{"compound": "CoO₃Pt", "space_group": "Cmmm", "method": "vdW-DF", "N(E) within ~0.4 eV of EF [states/eV per atom]": 0.491, "spin polarization P close to the Fermi level [%]": -65.93, "maximum local spin moment [μB]": 2.543}
{"compound": "LaS₂Y", "space_group": "R-3m", "system": "(11-20) surface plane, 7.9 Å thick", "method": "r2SCAN+SOC", "N(E) within ~0.2 eV of EF [states/eV per atom]": 0.584}
{"compound": "AuCZr₂", "space_group": "P6₃/mmc", "method": "HISS", "N(E) within ~0.4 eV of EF [states/eV per atom]": 0.566}
{"compound": "Al₃In₄P₇", "space_group": "R3m", "system": "O substituting for P (O_{P}) (site 4 of 7), site fraction 1/21", "method": "r2SCAN", "remark": "doubtful: the moment doesn't fit the electron count, so bands are partly filled on this k-mesh", "M_tot per cell [μB]": 0.875, "maximum local spin moment [μB]": 0.055}
{"compound": "AlSe₈W₄", "space_group": "F-43m", "system": "(001) surface plane, 5.1 Å thick", "method": "r2SCAN", "work function φ [eV]": 4.4}
{"compound": "NiPd₂Te₂", "space_group": "Ibam", "system": "(010) surface plane, 11.3 Å thick", "method": "r2SCAN", "work function φ [eV]": 4.6}
{"compound": "FeIrSi₂Y", "space_group": "I-4m2", "system": "(100) surface plane, 4.0 Å thick", "method": "N12", "total magnetic moment per atom [Bohr magnetons per atom]": 0.5}
{"compound": "CrIr3", "space_group": "P63/mmc", "method": "PBEsol", "total magnetic moment per atom [Bohr magnetons per atom]": 0.1}
{"compound": "WO3", "space_group": "P212121", "system": "F substituting for O (site 3 of 3), 1 in 24", "method": "HSE06", "remark": "doubtful", "substitution energy E_sub [eV]": -1.0}
{"compound": "hexagonal MoSi₂", "system": "Ti substituting for Si (Ti_{Si}), site fraction 1/18", "method": "AM05", "remark": "doubtful: it includes the strain energy of another functional's geometry", "substitution energy E_sub [eV]": 0.8}
{"compound": "Ag₄CdGe₂S₇", "space_group": "Cc", "method": "HSE06", "remark": "doubtful: it includes the strain energy of another functional's geometry", "formation energy from the elements [eV/atom]": -0.4}
{"compound": "AgIn₃Sb₂Te₂", "space_group": "P-4m2", "system": "Hg substituting for In (Hg_{In}) (next to 2 Sb and 2 Te), site fraction 1/12", "method": "HSE06", "substitution energy E_sub [eV]": 1.0}